First-principles data

| Crystal | Space group | Method | Result |
|---|---|---|---|
| La2Ir3AuAs4 | P-4m2, #115 | r2SCAN meta-GGA | net magnetization 0.0 Bohr magnetons per atom |
| ScVRu2 | Fm-3m | r2SCAN meta-GGA | bare Drude plasma energy 3.06 eV; lowest-energy plasmon 10.78 eV; solar absorptance of an opaque sample 38 %; fraction of daylight transmitted by a 10-nm-thick film 13 %; average interband ε₂ between 800 and 2500 nm 43 |
| Cs4P2Se9 | C2/c, #15 | r²SCAN+rVV10 | stiffness coefficient c11 26.4 GPa; stiffness coefficient c12 12.0 GPa; stiffness coefficient c13 9.7 GPa; stiffness coefficient c22 20.4 GPa; stiffness coefficient c23 8.0 GPa; stiffness coefficient c33 28.3 GPa |
| C10H7N3O | P-1, #2 | r²SCAN+rVV10 | formation energy from the elements 0.0 eV/atom |
| Sc5Ir2 | C2/c, #15 | r2SCAN meta-GGA | Im ε_inter at ħω = 0.5 eV 85; Im ε_inter at ħω = 0.75 eV 45; Im ε_inter at ħω = 1 eV 26; Im ε_inter at ħω = 1.25 eV 20; Im ε_inter at ħω = 1.5 eV 21; Im ε_inter at ħω = 2 eV 18 |
| LaY3Ag4 | P4/mmm, #123 | r2SCAN meta-GGA | spectral width of the hyperbolic regime 0.00 eV; average interband ε₂ between 800 and 2500 nm 29 |
| PtAu4 | Cmmm, #65 | r2SCAN meta-GGA | formation energy from the elements 0.1 eV/atom |
| YRh4GaSn2 | R-3m | r2SCAN meta-GGA | formation energy from the elements -0.7 eV/atom |
| zinc-blende CoO | F-43m | r²SCAN+U | net magnetization 0.0 Bohr magnetons per atom |
| ThRu2SiC | Cmcm, #63 | r2SCAN meta-GGA | spectral position of the reflectivity minimum 600 nm; reflectance at the dip 48 % |
| Sr2PdCu3Sb4 | P-4m2 | r2SCAN meta-GGA | n(Pd 4d) per atom summed over filled states 9.5; palladium 4d band centre (filled states only, Fermi level at zero) -3.09 eV; n(Cu 3d) per atom summed over filled states 9.8; copper 3d band centre (filled states only, Fermi level at zero) -3.28 eV; n(Sb 5s) per atom summed over filled states 1.7; antimony 5s band centre (filled states only, Fermi level at zero) -9.64 eV |
| Ba2AuO3 | Cmcm, #63 | r2SCAN meta-GGA | calculated minimum direct band gap with spin-orbit coupling 2.43 eV |